{"formula": "Y8CoZn2", "sg": "#12", "xc": "r2SCAN", "states at the Fermi level per eV per atom of its element (Y 4d)": 0.55, "states at the Fermi level per eV per atom of its element (Co 3d)": 0.25, "states at the Fermi level per eV per atom of its element (Zn 3d)": 0.008}
{"formula": "BaRhPd2Ga4", "sg": "#166", "xc": "r2SCAN", "states at the Fermi level per eV per atom of its element (Ba 5d)": 0.42, "states at the Fermi level per eV per atom of its element (Rh 4d)": 0.58, "states at the Fermi level per eV per atom of its element (Pd 4d)": 0.27, "states at the Fermi level per eV per atom of its element (Ga 4s)": 0.078, "states at the Fermi level per eV per atom of its element (Ga 4p)": 0.36}
{"formula": "AuGeS", "sg": "#29", "xc": "r2SCAN", "states at the Fermi level per eV per atom of its element (Au 5d)": 0.18, "states at the Fermi level per eV per atom of its element (Ge 4s)": 0.12, "states at the Fermi level per eV per atom of its element (Ge 4p)": 0.22, "states at the Fermi level per eV per atom of its element (S 3p)": 0.28}
{"formula": "iron disilicide", "sg": "#12", "xc": "r2SCAN", "states at the Fermi level per eV per atom of its element (Fe 3d)": 0.68, "states at the Fermi level per eV per atom of its element (Si 3p)": 0.095}
{"formula": "Pd2Ag3Au4", "sg": "#12", "xc": "r2SCAN", "states at the Fermi level per eV per atom of its element (Pd 4d)": 0.29, "states at the Fermi level per eV per atom of its element (Ag 4d)": 0.052, "states at the Fermi level per eV per atom of its element (Au 5d)": 0.074}
{"formula": "Ge12Si17P3", "sg": "#1", "xc": "r2SCAN", "states at the Fermi level per eV per atom of its element (Ge 4s)": 0.066, "states at the Fermi level per eV per atom of its element (Ge 4p)": 0.094, "states at the Fermi level per eV per atom of its element (Si 3p)": 0.12, "states at the Fermi level per eV per atom of its element (P 3p)": 0.11}
{"formula": "W4Mo5", "sg": "#139", "xc": "r2SCAN", "states at the Fermi level per eV per atom of its element (W 5d)": 0.34, "states at the Fermi level per eV per atom of its element (Mo 4d)": 0.41}
{"formula": "ScHf3", "sg": "#194", "xc": "r2SCAN", "states at the Fermi level per eV per atom of its element (Sc 3d)": 0.47, "states at the Fermi level per eV per atom of its element (Hf 5d)": 0.57}
{"formula": "Cu4GaSn", "sg": "#63", "xc": "r2SCAN", "states at the Fermi level per eV per atom of its element (Cu 3d)": 0.098, "states at the Fermi level per eV per atom of its element (Ga 4s)": 0.052, "states at the Fermi level per eV per atom of its element (Ga 4p)": 0.49, "states at the Fermi level per eV per atom of its element (Sn 5s)": 0.076, "states at the Fermi level per eV per atom of its element (Sn 5p)": 0.39}
{"formula": "Ni9CuAl2", "sg": "#123", "xc": "r2SCAN", "states at the Fermi level per eV per atom of its element (Ni 3d)": 0.69, "states at the Fermi level per eV per atom of its element (Cu 3d)": 0.34, "states at the Fermi level per eV per atom of its element (Al 3p)": 0.15}
{"formula": "La2Pd3Si3", "sg": "#59", "xc": "r2SCAN", "states at the Fermi level per eV per atom of its element (La 5d)": 0.73, "states at the Fermi level per eV per atom of its element (La 4f)": 0.091, "states at the Fermi level per eV per atom of its element (Pd 4d)": 0.31, "states at the Fermi level per eV per atom of its element (Si 3p)": 0.51}
{"formula": "CuPdSe", "sg": "#12", "xc": "r2SCAN", "states at the Fermi level per eV per atom of its element (Cu 3d)": 0.18, "states at the Fermi level per eV per atom of its element (Pd 4d)": 0.59, "states at the Fermi level per eV per atom of its element (Se 4p)": 0.61}